First-principles data

Q: What does HSEsol give for the point defect Be_Si in α-quartz SiO2 (in its lowest form at each charge) (remark: not checked against measurements)?
A: The charge-state -2 relaxation volume, Fermi level pinned to the valence band edge is -3.1 Å³, the relaxation volume ΔV_rel of the -2 charge state, Fermi energy at the conduction band edge is -36.5 Å³, the ∂E^f/∂ε_biax, (001) plane, tensile ε > 0, q = -2, EF = VBM is -3 meV/% and the dE_f/dε (uniaxial stress ∥ [100], tensile ε > 0, q = -2, EF = E_VBM) is -1 meV/%.

Q: What does RPBE give for the point defect O_i in Ru (in the lowest form on its migration path) (remark: the same calculation in PBEsol missed its lab check)?
A: The V_rel is 11.6 Å³.